According to r2SCAN+rVV10, wurtzite AlN with Zn on 16.7% of the cation sites and Ta on 8.33% of the cation sites (stress-free, one quasi-random Al36Zn8Ta4N48 cell, single domain) (remark: not checked against measurements) has an e33 of 1.55 C/m², an e31 of -0.51 C/m², an e15 of -0.27 C/m² and an effective piezoelectric stress coefficient e31,f of a clamped film of -1.05 C/m².
According to rev-vdW-DF2, one Cs atom on free-standing monolayer 1H-NbS2 with one S vacancy in the upper face (where it lands from below) (remark: the same calculation in r2SCAN+rVV10 missed its lab check) has a h above the central plane of the sheet of -4.11 Å.
At the optB88-vdW//rev-vdW-DF2 level, the reaction CH3CH(CH3)CH3* → CH3CH(CH2)CH3* + H* on Al-terminated Al3Ti(110) (remark: not checked against measurements) shows a reaction energy at infinite separation of the adsorbed species of 0.57 eV.
At the r2SCAN + one-dimensional multiphonon theory with HSE06 coupling level, a complex of lithium at the zinc position and an oxygen vacancy in monoclinic indium gallium zinc oxide (P2/m) (cation-ordered structure, O site coordinated by 3 In + 1 Zn, average distance 2.12 Å, total magnetic moment 0 μB for q = +1 and 1 μB for q = 0, metastable configuration for q = +1) (remark: one charge is never the lowest (negative U); one charge would lose its carrier to a band; from an extrapolated curve; other routes probably dominate; near or past the s-wave limit, so it only shows fast capture; such values missed their lab check badly, and real capture can be far faster) shows a σn(T = 300 K) for direct multiphonon capture of an electron at a defect of charge +1 of 7.4e-16 cm².
At the ωB97M-V/SMD//B3LYP-D4 level, the cleavage of the Y–O bond by H₃PO₄ in water for the YCl₂(H₂O)-OY(OH)₂(H₂O) cluster model of Y₂O₃ (3 additional explicit H₂O, etchant at 1 mol L⁻¹, path starting with binding of the new group at the metal center) (remark: this method missed its lab check; includes the metal's uptake of water; the metal may hold too few waters; forms with a further bridge, which can be much lower, were left out) shows a relative Gibbs energy of the pre-reactive complex (25 °C, separated reactants as zero) of -136.4 kJ mol⁻¹, a ΔG_TS1 relative to the sum of the isolated reactants (Y–O bond making, T = 25 °C) of -130.1 kJ mol⁻¹, a Gibbs free energy of the first intermediate (bond intact, new non-water ligand on the metal) relative to the separated reactants at 25 °C of -189.6 kJ mol⁻¹, a relative Gibbs energy of TS2 (hydrogen transfer, 25 °C, separated reactants as zero) of -147.5 kJ mol⁻¹, a ΔG of the second intermediate vs. separated reactants (bond intact, new ligand other than H2O on the metal, 25 °C) of -149.4 kJ mol⁻¹ and a free energy of the third transition state (Y-O bond breaking) with respect to the isolated reactants at 25 °C of -141.3 kJ mol⁻¹.
According to rev-vdW-DF2//r2SCAN+rVV10, the reaction MoO2Cl2 → MoO2Cl* + Cl* at a full inhibitor layer of aniline (bound by aniline → aniline*; 0.9 per nm²) on amorphous Al₂O₃ surface with 7.2 F atoms per nm² (simulation cell cross-section 1.11 nm²) (remark: not checked against measurements; in the adsorbed product the ligand only bridges to the surface; one patch of a glass that a learned potential made; the slab has a lower form) has a reaction energy to the adsorbed products, relative to the separated reactants of -0.38 eV.
At the HSE06 ΔSCF on r2SCAN+rVV10 geometries level, a C atom (bonded to 3 H and Si; one of 3 alike) of intact adsorbed SiMe3(OMe) on a-HfO₂ with OH coverage of 6.7 nm⁻² (surface concentration Γ = 0.84 nm⁻²) (remark: not checked against measurements; one small patch, and a learned potential made the glass) shows a core-level C 1s binding-energy shift (relative to C bonded to 3 H and Si in gaseous SiMe3(OMe)) of -0.77 eV.
According to optB88-vdW//rev-vdW-DF2, the SiH₂F₂ adsorbate on a Ni/Si-terminated NiSi(010) slab (bulk axes b < a < c) (remark: the same calculation in rev-vdW-DF2 missed its lab check on binding energies) has a harmonic-oscillator adsorption free energy at 10 Pa, 200 °C of 0.51 eV, a harmonic-oscillator adsorption free energy at 10 Pa, 300 °C of 0.77 eV and a harmonic-oscillator adsorption free energy at 10 Pa, 400 °C of 1.02 eV.